First-principles data

- CsAcVS4 (P21/m): r2SCAN+rVV10 vanadium 3d band centre (filled states only, valence band top at zero) -3.13 eV, number of electrons in occupied 3p states per S atom 4.7, sulfur 3p band centre (filled states only, valence band top at zero) -3.20 eV
- CsCuHfTe2Se (P21/m): r2SCAN+rVV10 tellurium 5s band centre (filled states only, valence band top at zero) -11.69 eV, number of electrons in occupied 5p states per Te atom 4.7, tellurium 5p band centre (filled states only, valence band top at zero) -3.13 eV, number of electrons in occupied 4p states per Se atom 4.7, selenium 4p band centre (filled states only, valence band top at zero) -3.70 eV
- K2LiPuBr6 (P21/c): r2SCAN+U bromine 4p band centre (filled states only, valence band top at zero) -1.95 eV
- K₂TlCuBr₄ (Cmcm): r2SCAN+rVV10 copper 3d band centre (filled states only, valence band top at zero) -0.59 eV, number of electrons in occupied 4p states per Br atom 5.6, bromine 4p band centre (filled states only, valence band top at zero) -2.74 eV
- K₃GdBr₆ (C2): r2SCAN+rVV10 bromine 4p band centre (filled states only, valence band top at zero) -0.78 eV
- Bi4NiS7 (C2/m): DFT (r2SCAN) sulfur 3p band centre (filled states only, valence band top at zero) -2.54 eV
- RbV₂PS₁₀ (Pc): r2SCAN+rVV10 sulfur 3p band centre (filled states only, valence band top at zero) -3.37 eV
- RbCuUSe₃ (Cmcm): r2SCAN+rVV10 uranium 5f band centre (filled states only, valence band top at zero) -0.69 eV, number of electrons in occupied 4p states per Se atom 4.6, selenium 4p band centre (filled states only, valence band top at zero) -2.88 eV
- BiHgCl₃ (P1̄): r2SCAN+rVV10 chlorine 3p band centre (filled states only, valence band top at zero) -2.86 eV
- BeCrCm₃S₇ (P6₃): DFT (r2SCAN) sulfur 3p band centre (filled states only, valence band top at zero) -2.38 eV
- PbMnBr₆ (P3̄1m): r2SCAN+U+rVV10 bromine 4p band centre (filled states only, valence band top at zero) -1.96 eV
- TlAg₂AsCl₆ (R3): r2SCAN+rVV10 arsenic 4s band centre (filled states only, valence band top at zero) -9.75 eV, number of electrons in occupied 4p states per As atom 2.2, number of electrons in occupied 3p states per Cl atom 5.4, chlorine 3p band centre (filled states only, valence band top at zero) -2.85 eV
- Tl₃Ac₂ScSe₆ (C2/m): r2SCAN+rVV10 actinium 5f band centre (filled states only, valence band top at zero) -2.27 eV, number of electrons in occupied 4p states per Se atom 4.6, selenium 4p band centre (filled states only, valence band top at zero) -2.30 eV
- CsAuNpTe₃ (Cmcm): r2SCAN+rVV10 neptunium 5f band centre (filled states only, valence band top at zero) -0.97 eV, number of electrons in occupied 5s states per Te atom 1.7, tellurium 5s band centre (filled states only, valence band top at zero) -10.68 eV, number of electrons in occupied 5p states per Te atom 4.5, tellurium 5p band centre (filled states only, valence band top at zero) -2.04 eV
- Ca₆CeTe₈ (Fm3̄m): r2SCAN+rVV10 tellurium 5p band centre (filled states only, valence band top at zero) -1.46 eV
- Y₃Ag₃TiS₈ (R3̄m): DFT (r2SCAN) sulfur 3p band centre (filled states only, valence band top at zero) -2.73 eV
- Cs₂BeHfTe₄ (Fddd): r2SCAN+rVV10 tellurium 5p band centre (filled states only, valence band top at zero) -1.75 eV
- RbTlI2 (P4/mmm): r2SCAN+rVV10 iodine 5p band centre (filled states only, valence band top at zero) -1.06 eV
- CaLaSbTe (R3m): r2SCAN+rVV10 antimony 5p band centre (filled states only, valence band top at zero) -1.11 eV, number of electrons in occupied 5s states per Te atom 1.7, tellurium 5s band centre (filled states only, valence band top at zero) -10.81 eV, number of electrons in occupied 5p states per Te atom 4.9, tellurium 5p band centre (filled states only, valence band top at zero) -2.47 eV
- Rb₃Tl₂InI₆ (C2/m): r2SCAN+rVV10 indium 5s band centre (filled states only, valence band top at zero) -2.41 eV, number of electrons in occupied 5p states per In atom 0.9, number of electrons in occupied 5p states per I atom 5.5, iodine 5p band centre (filled states only, valence band top at zero) -1.54 eV
- BaPb₄Te₅ (Immm): r2SCAN+rVV10 tellurium 5s band centre (filled states only, valence band top at zero) -10.23 eV, number of electrons in occupied 5p states per Te atom 4.6, tellurium 5p band centre (filled states only, valence band top at zero) -1.59 eV
- CsAg₂YBr₆ (R3): r2SCAN+rVV10 bromine 4p band centre (filled states only, valence band top at zero) -2.50 eV
- Ca₃Bi₂Te₆ (R3̄m): r2SCAN+rVV10 tellurium 5p band centre (filled states only, valence band top at zero) -2.13 eV
- Cd₂SnAs₄ (Pnma): r2SCAN+rVV10 arsenic 4s band centre (filled states only, valence band top at zero) -10.92 eV, number of electrons in occupied 4p states per As atom 3.8, arsenic 4p band centre (filled states only, valence band top at zero) -3.07 eV